Computed values

Formula & Space group & System & Theory & Volume [Å³/atom] \\
\hline
Ga2AlNSb2 & I-4m2 & - & PET-OMat-S (machine-learned potential) & 21.0 \\
Mg3Al2Se6 & R3, rhombohedral & - & BLYP & 28.5 \\
Ca3Sb2S4Te2 & R-3m, rhombohedral & - & DFT-LDA & 25.1 \\
Li2TlSb & Fm-3m & - & r2SCAN+D3(BJ) & 21.1 \\
stannite-type Ag2ZnSnS4 & - & +1.5% (001) biaxial strain & DFT (PBEsol) & 22.5 \\
ordered Ta1.75Nb0.25Mo & I4/mmm, tetragonal & - & BEEF-vdW & 17.4 \\
Ba2CdBi2 & Cmc21 & - & WC & 37.9 \\
BiSbSTeSe & Cm, monoclinic & - & vdW-DF & 33.3 \\
BePbSb2 & I-42d & +1% biaxial strain in the (100) plane & PET-OMAD-S (machine-learned potential) & 28.8 \\
Pt2NiSi6 & P-3m1 & - & rSCAN & 15.1 \\
Sc2ZnO4 & R3m, rhombohedral & - & rigid-ion Morse (force field) & 12.4 \\
KHS & P21/m & -2.4% biaxial strain in the (001) plane & BEEF-vdW & 23.9 \\